{"formula": "amorphous Ga-Zn oxide (Ga:Zn = 5:1)", "case": "Ga atom (neighbours O at 1.80, 1.83, 1.86 and 1.87 Å; nearest metal Ga at 3.04 Å; 3.36 Å from the defect) at an O vacancy holding one H (charge 0; as H on metal; the missing O was bonded to 2 Ga and 1 Zn; nearest metals Ga at 1.6 Å, Zn at 2.1 Å, Ga at 2.8 Å, Ga at 3.1 Å and Ga at 3.2 Å)", "xc": "r²SCAN", "remark": "not checked against measurements; a learned potential made the glass; this method's Ga and In couplings were 30 to 70% too small in two measured radicals; the isotropic part lacks core polarization; this form is never the stable one in HSE06", "Fermi contact term of the ⁶⁹Ga nucleus [MHz]": 112, "⁶⁹Ga principal hyperfine coupling (smallest in magnitude) [MHz]": 108, "⁶⁹Ga hyperfine coupling A_yy (intermediate-magnitude principal value) [MHz]": 108, "gallium-69 principal hyperfine parameter A of largest magnitude [MHz]": 119}
{"formula": "amorphous Ga-Zn oxide (Ga:Zn = 1:2)", "case": "Ga atom (neighbours O at 1.84, 1.87 and 1.89 Å; nearest metal Zn at 2.57 Å; 2.09 Å from the defect) with the most spin in its sphere at an O vacancy (charge +1; the missing O was bonded to 2 Ga and 1 Zn; nearest metals Zn at 1.4 Å, Ga at 2.1 Å, Ga at 2.5 Å, Ga at 2.7 Å and Ga at 3.3 Å)", "xc": "r²SCAN", "remark": "not checked against measurements; a learned potential made the glass; this method's Ga and In couplings were 30 to 70% too small in two measured radicals; the isotropic part lacks core polarization; this form is never the stable one in HSE06", "Fermi contact term of the ⁶⁹Ga nucleus [MHz]": 1821, "⁶⁹Ga principal hyperfine coupling (smallest in magnitude) [MHz]": 1745, "⁶⁹Ga hyperfine coupling A_yy (intermediate-magnitude principal value) [MHz]": 1746, "gallium-69 principal hyperfine parameter A of largest magnitude [MHz]": 1972}
{"formula": "amorphous Ga2O3", "case": "Ga atom (neighbours O at 1.79, 1.83, 1.86 and 2.02 Å; nearest metal Ga at 2.82 Å; 2.17 Å from the defect) at an O vacancy (charge +1; the missing O was bonded to 3 Ga; nearest metals Ga at 1.9 Å, Ga at 2.2 Å, Ga at 3.1 Å, Ga at 3.1 Å and Ga at 3.2 Å)", "xc": "HSE06 on r2SCAN geometries", "remark": "not checked against measurements; a learned potential made the glass; this method's Ga and In couplings were 30 to 70% too small in two measured radicals; the isotropic part lacks core polarization; this form is never the stable one in HSE06", "Fermi contact term of the ⁶⁹Ga nucleus [MHz]": 75.0, "⁶⁹Ga principal hyperfine coupling (smallest in magnitude) [MHz]": 69.7, "⁶⁹Ga hyperfine coupling A_yy (intermediate-magnitude principal value) [MHz]": 69.9, "gallium-69 principal hyperfine parameter A of largest magnitude [MHz]": 85.3}
{"formula": "amorphous Ga-Zn oxide (Ga:Zn = 1:5)", "case": "Ga atom (neighbours O at 1.86, 1.91 and 1.93 Å; nearest metal Zn at 3.02 Å; 1.8 Å from the defect) with the most spin in its sphere at an O vacancy holding one H (charge 0; as H on metal; the missing O was bonded to 1 Ga and 2 Zn; nearest metals Ga at 1.8 Å, Zn at 1.9 Å, Zn at 1.9 Å, Zn at 3.2 Å and Zn at 3.3 Å)", "xc": "LAK on r2SCAN geometries", "remark": "not checked against measurements; a learned potential made the glass; it may ionize in a larger cell; the isotropic part lacks core polarization; this form is never the stable one in HSE06", "Fermi contact term of the ⁶⁹Ga nucleus [MHz]": 3625, "⁶⁹Ga principal hyperfine coupling (smallest in magnitude) [MHz]": 3551, "⁶⁹Ga hyperfine coupling A_yy (intermediate-magnitude principal value) [MHz]": 3553, "gallium-69 principal hyperfine parameter A of largest magnitude [MHz]": 3772}
{"formula": "amorphous In-Ga-Zn oxide (In:Ga:Zn = 1:1:2)", "case": "Ga atom (neighbours O at 1.89, 1.96 and 2.20 Å; H at 1.79 Å; nearest metal Ga at 2.83 Å; 1.79 Å from the defect) with the most spin in its sphere at an O vacancy holding one H (charge 0; as H on metal; the missing O was bonded to 1 In, 1 Ga and 1 Zn; nearest metals In at 2.0 Å, Zn at 2.2 Å, Ga at 2.4 Å, Zn at 3.1 Å and Zn at 3.2 Å)", "xc": "LAK on r2SCAN geometries", "remark": "not checked against measurements; a learned potential made the glass; it may ionize in a larger cell; the isotropic part lacks core polarization; this form is never the stable one in HSE06", "Fermi contact term of the ⁶⁹Ga nucleus [MHz]": 3771, "⁶⁹Ga principal hyperfine coupling (smallest in magnitude) [MHz]": 3712, "⁶⁹Ga hyperfine coupling A_yy (intermediate-magnitude principal value) [MHz]": 3719, "gallium-69 principal hyperfine parameter A of largest magnitude [MHz]": 3884}
{"formula": "amorphous Ga-Zn oxide (Ga:Zn = 2:1)", "case": "Ga atom (neighbours O at 1.82, 1.86, 1.90 and 1.94 Å; nearest metal Ga at 3.13 Å; 3.87 Å from the defect) at an O vacancy holding one H (charge 0; as H on metal; the missing O was bonded to 2 Ga and 2 Zn; nearest metals Ga at 1.8 Å, Ga at 2.0 Å, Zn at 2.1 Å, Zn at 2.7 Å and Zn at 2.8 Å)", "xc": "r²SCAN", "remark": "not checked against measurements; a learned potential made the glass; this method's Ga and In couplings were 30 to 70% too small in two measured radicals; the isotropic part lacks core polarization; this form is never the stable one in HSE06", "Fermi contact term of the ⁶⁹Ga nucleus [MHz]": 221, "⁶⁹Ga principal hyperfine coupling (smallest in magnitude) [MHz]": 217, "⁶⁹Ga hyperfine coupling A_yy (intermediate-magnitude principal value) [MHz]": 217, "gallium-69 principal hyperfine parameter A of largest magnitude [MHz]": 229}
{"formula": "a-GaZnO (Ga:Zn = 1:1)", "case": "Ga atom (neighbours O at 1.84, 1.84, 1.85 and 1.85 Å; nearest metal Zn at 2.89 Å; 4.41 Å from the defect) at an O vacancy holding one H (charge 0; as H on metal; the missing O was bonded to 1 Ga and 3 Zn; nearest metals Zn at 1.7 Å, Zn at 2.0 Å, Ga at 2.2 Å, Zn at 2.7 Å and Zn at 3.0 Å)", "xc": "r²SCAN", "remark": "not checked against measurements; a learned potential made the glass; it may ionize in a larger cell; this method's Ga and In couplings were 30 to 70% too small in two measured radicals; the isotropic part lacks core polarization; this form is never the stable one in HSE06", "Fermi contact term of the ⁶⁹Ga nucleus [MHz]": 70.8, "⁶⁹Ga principal hyperfine coupling (smallest in magnitude) [MHz]": 68.7, "⁶⁹Ga hyperfine coupling A_yy (intermediate-magnitude principal value) [MHz]": 69.4, "gallium-69 principal hyperfine parameter A of largest magnitude [MHz]": 74.2}
{"formula": "amorphous In-Ga-Zn-O (In:Ga:Zn = 2:3:1)", "case": "Ga atom (neighbours O at 1.78, 1.85, 1.89 and 1.89 Å; nearest metal In at 3.09 Å; 2.41 Å from the defect) at an O vacancy (charge +1; the missing O was bonded to 1 In and 2 Ga; nearest metals In at 1.4 Å, Ga at 2.0 Å, Ga at 2.4 Å, In at 3.3 Å and Zn at 3.5 Å)", "xc": "HSE06 on r2SCAN geometries", "remark": "not checked against measurements; a learned potential made the glass; this method's Ga and In couplings were 30 to 70% too small in two measured radicals; the isotropic part lacks core polarization; this form is never the stable one in HSE06", "Fermi contact term of the ⁶⁹Ga nucleus [MHz]": -13.3, "⁶⁹Ga principal hyperfine coupling (smallest in magnitude) [MHz]": -12.9, "⁶⁹Ga hyperfine coupling A_yy (intermediate-magnitude principal value) [MHz]": -13.2, "gallium-69 principal hyperfine parameter A of largest magnitude [MHz]": -13.7}